Calculated properties

Within HSE06-D3(BJ), the band of the bend of OH bonded to Hf and Si (the higher in wavenumber of 2 such; one mode per cell) at the reacting site before the step (O)2HfCl2* + H2O → (O)2HfCl(OH)* + HCl (earlier: HfCl4 binds at O-H and loses Cl as HCl, then the grafted group loses Cl as HCl to another O-H) on a-SiO2 (4.1 OH/nm²) (in-plane cell area of 1.5 nm²) (remark: such values missed their lab check in r2SCAN+rVV10; one small patch, and a learned potential made the glass) is found to have a harmonic wavenumber of 1032 cm-1.